Calculated properties

HSE06 run on Pb4SSe3 [P21/m], neutral Se vacancy (site 3 of 3), 32-atom cell, from the pure elements finished: energy of formation = 2.33 eV
optB88-vdW run on Hf2ZrC3 (100) surface [I4/mmm], 9.8 Å thick finished: near-Fermi-level density of states (DOS, window half-width ≈ 0.2 eV) = 0.320 states/eV per atom